First-principles data

formula & space group & method & energy of mixing from Cs2Ga2As2O and Cs2Ga2Bi2O in the C2/m structure [meV/atom] \\
\hline
Cs$_{2}$Ga$_{2}$BiAsO & Cm & r2SCAN & 30.17 \\